{"formula": "two-atom system of uncharged Ga and Pt in free space", "case": "CM-frame energies, classical scattering off the repulsive wall of the lowest electronic state found", "xc": "scalar-relativistic Hartree-Fock", "remark": "not checked against measurements", "momentum-transfer cross section (at 100 eV) [Å²]": 4.66, "momentum-transfer cross section (at 300 eV) [Å²]": 3.01, "momentum-transfer cross section (at 1000 eV) [Å²]": 1.70, "momentum-transfer cross section (at 3000 eV) [Å²]": 0.953}
{"formula": "an isolated pair of neutral Cd and I atoms", "case": "lowest electronic state found, relative to the separate atoms", "xc": "scalar-relativistic r2SCAN", "remark": "not checked against measurements", "interaction energy (2.4 Å apart) [eV]": -1.072, "interaction energy (2.6 Å apart) [eV]": -1.446}
{"formula": "amorphous mixed oxide of indium, gallium and zinc in the atomic proportions 5:1:3", "case": "O atom (bonded to 3 In and 1 Zn; 3.99 Å from the defect) at interstitial H (charge -1; as H on metal; nearest metals In at 1.9 Å, In at 1.9 Å, In at 2.5 Å, In at 2.8 Å and Zn at 3.3 Å)", "xc": "DFT (r2SCAN)", "remark": "not checked against measurements; a learned potential made the glass; usually not the lowest form at this charge; without the cell's charged background, about 0.2 eV higher per unit of positive charge; with the core hole its sign may differ", "initial-state O 1s binding-energy shift (relative to its element's mean in the defect-free film) [eV]": -0.01, "initial-state O 1s binding-energy shift (relative to the same atom without the defect) [eV]": 0.02}
{"formula": "dmbd adsorbed on Al-terminated RuAl(100)", "case": "dmbd: 2,3-dimethylbutadiene", "xc": "detailed balance with unit sticking on rev-vdW-DF2", "remark": "this method missed its lab check on binding energies", "log10 of the desorption rate constant in s⁻¹ (200 °C)": -3.0, "log10 of the desorption rate constant in s⁻¹ (300 °C)": 0.6, "log10 of the desorption rate constant in s⁻¹ (400 °C)": 3.2}
{"formula": "wurtzite Al0.83Sc0.17N with Gd on 12.5% of the cation sites", "case": "stress-free, one quasi-random Al34Sc8Gd6N48 cell, single domain", "xc": "r2SCAN+rVV10", "remark": "not checked against measurements", "piezoelectric constant e33 [C/m²]": 2.16, "piezoelectric constant e31 [C/m²]": -0.71, "piezoelectric constant e15 [C/m²]": -0.32, "piezoelectric constant e31,f of a clamped film [C/m²]": -1.85}
{"formula": "single Mo atom on free-standing ML 1H-WS2 with an in-plane S divacancy, both vacancies in the top face at adjacent sites", "xc": "r2SCAN+rVV10", "remark": "this method missed its lab check", "binding energy (at its deepest site, against the free atom, positive if bound) [eV]": 3.95, "energy relative to the free atom (at the transition state for passing through) [eV]": 0.33, "energy relative to bulk Mo (at its deepest site) [eV]": 2.04, "energy relative to bulk Mo (at the transition state for passing through) [eV]": 6.32, "energy relative to an adatom on the pristine sheet (at its deepest site) [eV]": -3.14, "energy relative to an adatom on the pristine sheet (at the transition state for passing through) [eV]": 1.14}
{"formula": "dissociative electron capture by Pt(O2CH) to form Pt + O2CH⁻ in the gas phase", "xc": "CCSD(T)//ωB97X-D3(BJ)", "remark": "not checked against measurements; a ground state's spin is unsure", "thermochemical threshold energy at 0 K [eV]": -0.40}
{"formula": "gas-phase dissociative ionization e⁻ + Mo(C2Me2)(CO)4 → Mo(CO)4 + MeC≡CMe⁺ + 2 e⁻", "case": "C2Me2: 2-butyne", "xc": "PBE0-D3(BJ)//ωB97X-D3(BJ)", "remark": "not checked against measurements", "thermochemical threshold energy at 0 K [eV]": 10.93}
{"formula": "amorphous mixed oxide of indium, gallium and zinc in the atomic proportions 2:1:3", "case": "In atom (neighbours O at 2.08, 2.13, 2.13, 2.15, 2.16 and 2.56 Å; nearest metal Zn at 2.99 Å; 4.53 Å from the defect) at an O vacancy holding one H (charge 0; as H on metal; the missing O was bonded to 1 In and 3 Zn; nearest metals Zn at 1.9 Å, Zn at 2.2 Å, In at 2.2 Å, Zn at 2.4 Å and Zn at 3.2 Å)", "xc": "LAK on r2SCAN geometries", "remark": "a learned potential made the glass; it may ionize in a larger cell; this form is never the stable one in HSE06", "net s spin on the atom (in its PAW sphere) [electrons]": 0.003, "net p spin on the atom (in its PAW sphere) [electrons]": 0.003, "net d spin on the atom (in its PAW sphere) [electrons]": 0.001}
{"formula": "[Sb(C2O4)(OH)2]⁻ dissolved in water", "case": "seesaw, singlet, ligand bound by 2 carboxyl O; ligand, in any protonation state: oxalate", "xc": "B3LYP-D4/C-PCM with no outer waters", "shortest bond length from Sb to the ligand's carboxyl O [Å]": 2.138, "longest bond length from Sb to the ligand's carboxyl O [Å]": 2.378, "shortest bond length from Sb to hydroxide [Å]": 2.016, "longest bond length from Sb to hydroxide [Å]": 2.051}
{"formula": "wz-AlN:Sr,Zr with 8.33% Sr and 8.33% Zr as percentages of all cation sites", "case": "stress-free, Al40Sr4Zr4N48 SQS supercell, one configuration", "xc": "DFT (r2SCAN)", "remark": "the same calculation in r2SCAN+rVV10 missed its lab check", "optical permittivity perpendicular to c": 4.76, "optical permittivity along c": 4.96}
{"formula": "fcc Rh(111) under a graphene monolayer", "case": "simulation cell covering 100 Å² of surface", "xc": "r2SCAN + Boltzmann transport", "remark": "this method missed its lab check", "diffuseness 1 - p of electron scattering (share of drift momentum lost, 0 if specular)": 0.647, "added resistivity times thickness per surface of a thick film [μΩ cm nm]": 3.36}
{"formula": "Ge–O bond breaking by HCl(aq) in the oxide of SiGe modeled as a GeF3-OSiH3 cluster", "case": "1 M pre-complexed etchant, +3 explicit H2O, associative route", "xc": "PBE0-D3(BJ)/SMD//B3LYP-D4", "remark": "this method missed its lab check", "Gibbs energy barrier at 25 °C (largest rise from the reactants or any minimum reached first) [kJ/mol]": 34.3, "log10 of the Eyring rate per bond in s⁻¹ (25 °C, 1 mol/L of preassociated etchant)": 6.8}
{"formula": "amorphous mixed oxide of indium, gallium and zinc in the atomic proportions 10:1:1", "case": "In atom (bonded to 5 O; 3.52 Å from the defect) (the lower in shift of 2 such) at an O vacancy holding two H (charge 0; as two H on metals; the missing O was bonded to 2 In, 1 Ga and 1 Zn; nearest metals Ga at 2.2 Å, Zn at 2.2 Å, In at 2.2 Å, In at 2.3 Å and In at 3.6 Å)", "xc": "DFT (r2SCAN)", "remark": "not checked against measurements; a learned potential made the glass; with the core hole its sign may differ", "initial-state In 1s binding-energy shift (relative to its element's mean in the defect-free film) [eV]": 0.14, "initial-state In 1s binding-energy shift (relative to the same atom without the defect) [eV]": -0.07}
{"formula": "wurtzite zinc(II) oxide", "case": "complex formed by an In-for-Zn substitution and the Zn vacancy, charge -1, atom: O with 3 Zn at 1.88 to 1.89 Å, 2.1 Å from the defect", "xc": "PBEsol ΔSCF on r2SCAN geometries", "remark": "such values missed their lab check", "core-level O 1s binding-energy shift (relative to the perfect crystal) [eV]": -1.46}
{"formula": "Be-substituted m-phase Hf0.5Zr0.5O2 (P21/c) with a Be cation fraction of 3.12% and a compensating O-vacancy fraction of 1.56%", "case": "stress-free, Zr16Hf15BeO63 SQS supercell, one configuration", "xc": "r2SCAN+rVV10", "effective coordination number of Be": 3.0, "mean bond length of Be [Å]": 1.573, "effective coordination number of Hf": 6.6, "mean bond length of Hf [Å]": 2.123, "effective coordination number of Zr": 6.6, "mean bond length of Zr [Å]": 2.136}
{"formula": "Ta3N5", "sg": "Cmcm", "case": "Y on Ta's site, on the 4c site with 6 N neighbours at a mean 2.08 Å, with chemical potentials relative to the elements of -3.49 eV for Y and -1.68 eV for Ta", "xc": "r2SCAN with HSE06 band edges", "remark": "not checked against measurements", "formation energy with Fermi level at valence band top (charge +4) [eV]": 1.22, "formation energy with Fermi level at valence band top (charge +3) [eV]": 1.40, "formation energy with Fermi level at valence band top (charge +2) [eV]": 1.76, "formation energy with Fermi level at valence band top (charge +1) [eV]": 2.59}
{"formula": "low-density amorphous InGaZnO4 (4.75 g/cm³)", "case": "Ga atom (bonded to 4 O; 3.34 Å from the defect) at interstitial H (charge +1; as a hydroxyl; nearest metals Ga at 2.4 Å, In at 2.6 Å, Zn at 2.8 Å, Ga at 3.2 Å and Zn at 3.3 Å)", "xc": "HSE06 on r2SCAN geometries", "remark": "such values missed their lab check; a learned potential made the glass", "quadrupole coupling C_Q of ⁷¹Ga [MHz]": 16.9}
{"formula": "bare TiN(100)", "case": "C atom (bonded to 2 F and C, and to Ti of the surface; one of 2 alike) of intact adsorbed hexafluorobutadiene, coverage 0.86 per nm²", "xc": "r2SCAN+rVV10", "remark": "partly dissociated, with a bond stretched by over 18%; at best metastable, as a reacted form is lower", "shortest bond length C-F [Å]": 1.37, "longest bond length C-F [Å]": 1.56, "bond length C-C [Å]": 1.48, "bond length C-Ti (to the surface) [Å]": 2.26, "height above the adsorbate-free surface's top heavy atom [Å]": 2.1}
{"formula": "amorphous In-Zn mixed oxide with a molar In-to-Zn ratio of 2:1", "case": "O atom (neighbours Zn at 1.97 Å (which has 4 O), In at 2.11 Å (4 O), In at 2.17 Å (6 O); 2.33 Å from the defect) at an O vacancy (charge +2; the missing O was bonded to 3 In and 1 Zn; nearest metals In at 2.1 Å, In at 2.2 Å, Zn at 2.3 Å, In at 2.7 Å and Zn at 3.2 Å)", "xc": "LAK on r2SCAN geometries", "remark": "such values missed their lab check; a learned potential made the glass; includes a lasting rearrangement of the glass", "quadrupole coupling C_Q of ¹⁷O [MHz]": 4.67, "field-gradient asymmetry η": 0.35}
{"formula": "(001)Si/SiO2 structure", "case": "Si atom (bonded to 1 O at 1.67 Å and 3 Si at 2.36 to 2.57 Å; 1.4 Å from the defect's centre; 0.6 Å into the Si from the interface) at an O vacancy (charge 0; 0.5 Å into the amorphous SiO2 from the interface) in a stack", "xc": "r2SCAN ΔSCF on HSE06 geometries", "remark": "atoms' shifts narrowly missed their lab check; one small model of the interface; the frozen core made Si's shifts 12% too large in test molecules", "core-level Si 2p binding-energy shift (relative to the same atom without the defect) [eV]": -0.55}
{"formula": "WC", "sg": "P-6m2", "case": "cleavage on the (10-10) plane, WC-type structure, cut between atomic planes 1.68 Å apart, with C outermost on one side and W on the other", "xc": "DFT (r2SCAN)", "density of broken bonds [per nm²]": 24.2, "longitudinal elastic stiffness along the plane's normal [GPa]": 737}
{"formula": "antipolar Hf0.5Zr0.5O2 (orthorhombic, Pbca, No. 61) with site occupancies of 12.5% V (cation) and 6.25% N (anion)", "case": "stress-free, Hf14Zr14V4O60N4 SQS supercell, one configuration", "xc": "r2SCAN+rVV10", "effective coordination number of O": 3.4, "mean bond length of O [Å]": 2.125, "effective coordination number of N": 1.0, "mean bond length of N [Å]": 1.632}
{"formula": "tetragonal P42/nmc phase of Hf0.5Zr0.5O2 with Gd (6.25% of cation sites) and Ga (6.25% of cation sites), charge-balanced by vacancies on 3.12% of the O sublattice", "case": "stress-free, Hf14Zr14Gd2Ga2O62 SQS supercell, one configuration", "xc": "DFT (r2SCAN)", "remark": "the same calculation in r2SCAN+rVV10 missed its lab check", "mean static permittivity (at fixed strain)": 31.6, "lowest principal static permittivity (at fixed strain)": 28.3, "middle principal static permittivity (at fixed strain)": 29.9, "highest principal static permittivity (at fixed strain)": 36.6}